- aqueous conversion of [SbCl4(H2O)]⁻ (distorted square pyramidal, singlet) to [SbCl4]⁻ (seesaw, singlet), atom balance closed with H2O(liq): PBE0-D3(BJ)/SMD//B3LYP-D4 with no outer waters (remark: not checked against measurements) standard Gibbs energy change at 25 °C -10.6 kJ/mol
- aqueous conversion of [Zn(C5H7O2)(OH)(H2O)3] (octahedral, singlet, ligand bound by 2 carbonyl O) to [Zn(C5H7O2)(OH)(H2O)] (tetrahedral, singlet, ligand bound by 2 carbonyl O), balanced by liquid water; ligand, in any protonation state: acetylacetonate: LC-ωPBE-D3(BJ)/SMD//B3LYP-D4 with no outer waters (remark: not checked against measurements) standard Gibbs energy change at 25 °C -27.1 kJ/mol
- the aqueous conversion of [NbO(C2H4NO2)(OH)2(H2O)] (distorted octahedral, singlet, ligand bound by 1 amine N and 1 carboxyl O) to [NbO(C2H4NO2)(OH)2] (square pyramidal, singlet, ligand bound by 1 amine N and 1 carboxyl O), balanced by liquid water; ligand, in any protonation state: glycinate: ωB97M-V/SMD//B3LYP-D4 with no outer waters (remark: not checked against measurements) standard Gibbs energy change at 25 °C 12.2 kJ/mol
- aqueous conversion of [Bi(C6H5O7)(H2O)4] (distorted capped trigonal prismatic, singlet, ligand bound by 1 alcohol O and 2 carboxyl O, protonated at carboxyl O) to [Bi(C6H5O7)(H2O)3] (octahedral, singlet, ligand bound by 1 alcohol O and 2 carboxyl O, protonated at carboxyl O), balanced by liquid water; ligand, in any protonation state: citrate: PBE0-D3(BJ)/SMD//B3LYP-D4 with no outer waters (remark: not checked against measurements) standard Gibbs energy change at 25 °C -8.4 kJ/mol
- aqueous conversion of [Fe(HCO3)(OH)(H2O)4]⁺ (octahedral, sextet, ligand bound by 1 O, protonated at O) to [Fe(HCO3)(OH)(H2O)3]⁺ (octahedral, sextet, ligand bound by 2 O, protonated at O), balanced by liquid water; ligand, in any protonation state: carbonate: LC-ωPBE-D3(BJ)/SMD//B3LYP-D4 with no outer waters (remark: not checked against measurements) standard Gibbs energy change at 25 °C 1.1 kJ/mol
- aqueous conversion of [Mn(NH3)3(H2O)3]²⁺ (octahedral, sextet) to [Mn(NH3)3(H2O)]²⁺ (tetrahedral, sextet), atom balance closed with H2O(liq): LC-ωPBE-D3(BJ)/SMD//B3LYP-D4 with no outer waters (remark: not checked against measurements) standard Gibbs energy change at 25 °C 9.1 kJ/mol
- aqueous conversion of [TiCl(OH)3(H2O)2] (distorted octahedral, singlet) to [TiCl(OH)3] (tetrahedral, singlet), atom balance closed with H2O(liq): ωB97M-V/SMD//B3LYP-D4 with no outer waters (remark: not checked against measurements) standard Gibbs energy change at 25 °C 0.6 kJ/mol
- aqueous conversion of [In(C2H3N3)(OH)(H2O)4]²⁺ (octahedral, singlet, ligand bound by 1 ring N, protonated at ring N) to [In(C2H2N3)(H2O)6]²⁺ (pentagonal bipyramidal, singlet, ligand bound by 1 ring N), balanced by liquid water; ligand, in any protonation state: 1,2,3-triazole: ωB97M-V/SMD//B3LYP-D4 with no outer waters (remark: not checked against measurements) standard Gibbs energy change at 25 °C 27.1 kJ/mol
- aqueous conversion of [Cu(C2H2O2S)(H2O)2]⁻ (distorted T-shaped, singlet, ligand bound by 1 thiol S) to [Cu(C2H2O2S)(H2O)]⁻ (T-shaped, singlet, ligand bound by 1 carboxyl O and 1 thiol S), balanced by liquid water; ligand, in any protonation state: thioglycolate: PBE0-D3(BJ)/SMD//B3LYP-D4 with no outer waters (remark: not checked against measurements) standard Gibbs energy change at 25 °C -7.6 kJ/mol
- aqueous conversion of [Cu(NO3)(OH)(H2O)3] (square pyramidal, doublet, ligand bound by 1 O) to [Cu(NO3)(OH)(H2O)4] (octahedral, doublet, ligand bound by 1 O), balanced by liquid water; ligand, in any protonation state: nitrate: LC-ωPBE-D3(BJ)/SMD//B3LYP-D4 with no outer waters (remark: not checked against measurements) standard Gibbs energy change at 25 °C 16.0 kJ/mol
- aqueous conversion of [CoF3(H2O)3] (octahedral, singlet) to [CoF3(H2O)3] (octahedral, quintet): PBE0-D3(BJ)/SMD//B3LYP-D4 with no outer waters (remark: not checked against measurements) standard Gibbs energy change at 25 °C -53.0 kJ/mol
- aqueous conversion of [Bi(H2O2)(OH)(H2O)4]²⁺ (distorted pentagonal pyramidal, singlet, ligand bound by 1 OH, protonated at O and coordinated O) to [Bi(HO2)(H2O)7]²⁺ (dodecahedral, singlet, ligand bound by 1 O, protonated at O), balanced by liquid water; ligand, in any protonation state: peroxide: r2SCAN-D4/SMD//B3LYP-D4 with no outer waters (remark: not checked against measurements) standard Gibbs energy change at 25 °C 0.7 kJ/mol
- the aqueous conversion of [Pb(HO2)(H2O2)(OH)] (distorted trigonal pyramidal, singlet, ligand bound by 1 O and 1 OH, protonated at O ×2 and coordinated O) to [Pb(HO2)2(H2O)2] (seesaw, singlet, ligand bound by 2 O, protonated at O ×2), balanced by liquid water; ligand, in any protonation state: peroxide: ωB97M-V/SMD//B3LYP-D4 with no outer waters (remark: not checked against measurements) standard Gibbs energy change at 25 °C 10.4 kJ/mol
- aqueous conversion of [Hf(HO2)2(OH)2(H2O)2] (distorted pentagonal bipyramidal, singlet, ligand bound by 2 O and 1 OH, protonated at O and coordinated O) to [Hf(HO2)(O2)(OH)(H2O)2] (pentagonal bipyramidal, singlet, ligand bound by 3 O and 1 OH, protonated at coordinated O), balanced by liquid water; ligand, in any protonation state: peroxide: PBE0-D3(BJ)/SMD//B3LYP-D4 with no outer waters (remark: not checked against measurements) standard Gibbs energy change at 25 °C -13.0 kJ/mol
- aqueous conversion of [Zn(C3H2O4)(OH)(H2O)3]⁻ (distorted trigonal bipyramidal, singlet, ligand bound by 1 carboxyl O) to [Zn(C3H2O4)(OH)(H2O)]⁻ (tetrahedral, singlet, ligand bound by 2 carboxyl O), balanced by liquid water; ligand, in any protonation state: malonate: LC-ωPBE-D3(BJ)/SMD//B3LYP-D4 with no outer waters (remark: not checked against measurements) standard Gibbs energy change at 25 °C -40.4 kJ/mol
- aqueous conversion of [Cu(C2H6O7P2)(H2O)]⁻ (distorted T-shaped, singlet, ligand bound by 2 phosphoryl O, protonated at alcohol O and phosphoryl O ×2) to [Cu(C2H6O7P2)(H2O)2]⁻ (tetrahedral, singlet, ligand bound by 2 phosphoryl O, protonated at alcohol O and phosphoryl O ×2), balanced by liquid water; ligand, in any protonation state: 1-hydroxyethane-1,1-diphosphonate: r2SCAN-D4/SMD//B3LYP-D4 with no outer waters (remark: not checked against measurements) standard Gibbs energy change at 25 °C 3.8 kJ/mol
- aqueous conversion of [AlF2(OH)(H2O)3] (octahedral, singlet) to [AlF2(OH)(H2O)] (tetrahedral, singlet), atom balance closed with H2O(liq): PBE0-D3(BJ)/SMD//B3LYP-D4 with no outer waters (remark: not checked against measurements) standard Gibbs energy change at 25 °C -15.0 kJ/mol
- aqueous conversion of [Ru(C2H5O7P2)(H2O)4] (octahedral, doublet, ligand bound by 2 phosphoryl O, protonated at alcohol O and phosphoryl O) to [Ru(C2H6O7P2)(OH)(H2O)3] (octahedral, doublet, ligand bound by 2 phosphoryl O, protonated at alcohol O and phosphoryl O ×2), balanced by liquid water; ligand, in any protonation state: 1-hydroxyethane-1,1-diphosphonate: ωB97M-V/SMD//B3LYP-D4 with no outer waters (remark: not checked against measurements) standard Gibbs energy change at 25 °C 2.8 kJ/mol
- the aqueous conversion of [Co(NH3)6]²⁺ (octahedral, quartet) to [Co(NH3)6]²⁺ (octahedral, doublet): r2SCAN-D4/SMD//B3LYP-D4 with no outer waters (remark: not checked against measurements) standard Gibbs energy change at 25 °C 22.2 kJ/mol
- aqueous conversion of [TiCl(H2O)5]³⁺ (octahedral, singlet) to [TiCl(H2O)6]³⁺ (pentagonal bipyramidal, singlet), atom balance closed with H2O(liq): ωB97M-V/SMD//B3LYP-D4 with 12 explicit outer waters and a learned potential's vibrations (remark: not checked against measurements; unsure by about 10 kJ/mol) standard Gibbs energy change at 25 °C 40.0 kJ/mol
- aqueous conversion of [TiOCl2(H2O)3] (distorted octahedral, singlet) to [TiCl2(OH)2(H2O)2] (octahedral, singlet), atom balance closed with H2O(liq): ωB97M-V/SMD//B3LYP-D4 with no outer waters (remark: not checked against measurements; a structure keeps a stray imaginary mode) standard Gibbs energy change at 25 °C -2.1 kJ/mol
- the aqueous conversion of [Sb(C2O4)(OH)(H2O)] (distorted seesaw, singlet, ligand bound by 2 carboxyl O) to [Sb(C2O4)(OH)] (trigonal pyramidal, singlet, ligand bound by 2 carboxyl O), balanced by liquid water; ligand, in any protonation state: oxalate: ωB97M-V/SMD//B3LYP-D4 with no outer waters (remark: not checked against measurements) standard Gibbs energy change at 25 °C 9.3 kJ/mol
- aqueous conversion of [WO(OH)5]²⁻ (octahedral, doublet) to [WO2(OH)3]²⁻ (trigonal bipyramidal, doublet), atom balance closed with H2O(liq): LC-ωPBE-D3(BJ)/SMD//B3LYP-D4 with no outer waters (remark: not checked against measurements) standard Gibbs energy change at 25 °C 17.7 kJ/mol
- aqueous conversion of [NbOF4(H2O)]⁻ (distorted octahedral, singlet) to [NbOF4]⁻ (square pyramidal, singlet), atom balance closed with H2O(liq): ωB97M-V/SMD//B3LYP-D4 with no outer waters (remark: not checked against measurements) standard Gibbs energy change at 25 °C 9.7 kJ/mol